Calculated properties

chalcopyrite CuFeS₂, share: 10
functional: HSE06 with 10% exact exchange
HSE06 band gap with 10% exact exchange: 0.57 eV
measured: band gap = 0.53 eV (chalcopyrite, 298 K)